Crystal & Symmetry & Case & Method & Remark & Result & experiment \\
\hline
rhombohedral indium gallium zinc oxide (InGaZnO$_{4}$) & R3m & Al$_{Zn}$ defect, 1 out of 4 & LDA & doubtful: it includes the strain energy of another functional's geometry & energy of substitution -2.79 eV & - \\
trigonal ordered CdS$_{0.5}$Te$_{0.5}$ & P3m1 & Sb$_{S}$ defect, ε$_{biaxial}$ = +3%, strain plane (0001) in the ordered-cell basis, Sb doping level 11.1% & PBEsol & - & lattice parameter a 4.477 angstrom; unit cell dimension c 7.032 angstrom; average nearest-neighbor distance at the 4-coordinate dopant site 2.771 angstrom; volume change per atom 1.031 % & - \\
hexagonal SrAu$_{2}$(11$\bar{2}$0) surface & P6/mmm & 7.2 Å thick film & SevenNet-l3i5 (machine-learned potential) & - & surface energy γ 0.56 J m-2 & - \\
hexagonal ordered InGa$_{0.5}$Al$_{0.5}$O$_{3}$ & P$\bar{6}$m2 & neutral Cu$_{i}$ defect, 30-atom simulation cell, with respect to the elemental phases & MACE-MPA-0 (machine-learned potential) & - & formation enthalpy 3.28 eV & - \\
trigonal ordered Cd$_{0.5}$Zn$_{0.5}$Se(11$\bar{2}$0) surface & P3m1 & 12.4 Å thick film & r2SCAN+D3(BJ)-ATM & - & electron affinity (EA) 4.05 eV & - \\
tetragonal ordered Si$_{0.5}$Ge$_{0.5}$(100) surface & I$\bar{4}$m2 & 5.9 Å slab, dangling bonds saturated with H & PBEsol & - & surface energy referenced to the bulk and molecular H$_{2}$ 0.263 J m-2 & - \\
tetragonal MgTaNbO$_{6}$ & P4$_{2}$nm & neutral Vac$_{Ta}$ defect, 36-atom simulation cell, with respect to the elemental phases & PBE & - & formation enthalpy 16.92 eV & - \\
P2-sodium cobalt oxide(11$\bar{2}$0) surface & P6$_{3}$/mmc & 5.9 Å thick film & vdW-DF-cx & - & electron work function 2.95 eV & - \\
cubic ordered Al$_{0.25}$Ga$_{0.75}$Sb & P$\bar{4}$3m & Sn$_{Al}$ defect, 1 out of 4 & PBE & doubtful & energy of substitution 0.46 eV & - \\
NbFeSb & F-43m & (110) surface, 4.2 Å film & PBEsol & - & electron work function 4.26 eV & - \\
tetragonal Sr$_{4}$Zr$_{3}$SnO$_{12}$ & P4/m & - & PBEsol & doubtful: it includes the strain energy of another functional's geometry & formation energy -3.23 eV per atom & - \\
Al2AsP & P-4m2 & Sn substituting for P, 1 in 8 & PET-OMat-S (machine-learned potential) & - & energy of substitution 2.66 eV & - \\
orthorhombic K$_{2}$PdBrCl$_{3}$ & Amm2 & - & r2SCAN & doubtful: it includes the strain energy of another functional's geometry & mixing energy relative to K$_{2}$PdCl$_{4}$ and K$_{2}$PdBr$_{4}$ in the P4/mmm structure 0.804 meV per atom & - \\
monoclinic TaZrS$_{4}$ & P2/m & - & PET-OMat-S (machine-learned potential) & doubtful: it includes the strain energy of another functional's geometry & formation energy -1.27 eV per atom & - \\
hexagonal trilithium arsenide (Li$_{3}$As) & P6/mmm & - & PBEsol & doubtful: it includes the strain energy of another functional's geometry & formation energy -0.58 eV per atom & Li3As (P63/mmc): formation enthalpy -340 kJ/mol \\
hexagonal TaMoS$_{2}$Se$_{2}$ & P$\bar{6}$m2 & Fe$_{Mo}$ defect, ε$_{biaxial}$ = -3%, strain plane (0001) in the ordered-cell basis, doping level 1/4 & MACE-MPA-0 (machine-learned potential) & doubtful: it includes the strain energy of another functional's geometry & energy of substitution 2.45 eV & - \\